compound; symmetry; case; theory; strain-induced change in total energy [meV per atom]; mean in-plane stress (negative in compression) [GPa]
MgPb5SSe5; P2/m; +4.5% biaxial strain in the (001) plane; PET-OMat-S (machine-learned potential); 21.44; 2.608
wurtzite ZnTe; -; biaxial ε∥ = +3%, (11-20) plane; WC; 13.77; 2.779